{"compound": "amorphous InGaZnO₄", "system": "Zn atom (bonded to 4 O; 3.54 Å from the defect) at interstitial H (charge -1; as H on metal; nearest metals Zn at 1.6 Å, Ga at 1.7 Å, Zn at 3.0 Å, Zn at 3.2 Å and Ga at 3.3 Å)", "method": "LAK on r2SCAN geometries", "remark": "such values missed their lab check; a learned potential made the glass; usually not the lowest form at this charge", "C_Q (e²qQ/h) of ⁶⁷Zn [MHz]": -18.2}